We ran DFT (r2SCAN) on the BaCuScSeS₂(130) surface (Cmcm) (outermost layer Cu, subsurface Ba, from the bulk band edges) and found that its ionization potential (IP) is 3.78 eV.